DFT results

DFT (PBEsol) predicts that HfTiN2 in P3m1 (-1% uniaxial strain along [1-100]) has a near-Fermi-level density of states (DOS, window half-width ≈ 0.4 eV) of 0.345 states/eV per atom, a strain energy of 1.453 meV/atom and a uniaxial stress σ (positive in tension) of -4.253 GPa.
r2SCAN meta-GGA predicts that trigonal TaSiC2 in P3m1, no. 156 (+2% biaxial strain parallel to (0001)) has a near-Fermi-level density of states (DOS, window half-width ≈ 0.4 eV) of 0.261 states/eV per atom.